Calculated properties

r2SCAN meta-GGA predicts that polar o-ZrO2 with 6.25% of the cations replaced by Ge ((111) film at +1% biaxial strain, one quasi-random Zr30Ge2O64 cell, single domain, axis 1 the long one and 3 along the polarization as counted from fluorite) (remark: not checked against measurements) has a d33,f (clamped film, out-of-plane) of -1.98 pm/V.
DFT-LDA predicts that Ca-substituted polar orthorhombic Hf0.5Zr0.5O2 with Ca on 3.12% of cation sites and 1.56% of the O sites vacant to compensate it ((001) film at +2% biaxial strain, one quasi-random Zr16Hf15CaO63 cell, single domain, axis 1 the long one and 3 along the polarization as counted from fluorite) (remark: not checked against measurements) has a d33,f (clamped film, out-of-plane) of -5.78 pm/V.